We ran HSE06-D3(BJ)//r2SCAN+rVV10 on the reaction Hf* + 4 F* + 3 H2O(g) → Hf vacancy + HfF(OH)3(g) + 3 HF(g) at a top Hf atom (originally bonded to 6 F) on HfF4 (100) (1.52 nm² surface cell) (remark: r2SCAN+rVV10 missed its lab check on which materials etch) and found that its overall reaction energy per atom removed is 4.74 eV.